Simulation summary

RPBE run on the Σ15 (5-12)[11-2] symmetric tilt grain boundary in bcc W (remark: not checked against measurements) finished: separation work = 4.53 J/m2
r2SCAN run on Rh (FCC) Sigma 11 (995)/(-3 -3 13)[1-10] asymmetric tilt GB (remark: not checked against measurements; a lower structure may exist; the work of separation may be too high; may not be converged; may depend on the cell's size) finished: separation work = 4.16 J/m2
PBEsol run on fcc Cu Σ51(117)[1-10] STGB (remark: not checked against measurements; the cut leaves faces that lie above the crystal's plain ones) finished: separation work = 3.20 J/m2
RPBE run on the bcc Mo(110) / 12.5 H atoms per nm² / bcc Mo(110) junction, listed from the bottom up, close-packed rows parallel (remark: the same calculation in r2SCAN missed its lab check; an idealized interface) finished: work of separation W_sep at the weakest plane = 3.54 J/m2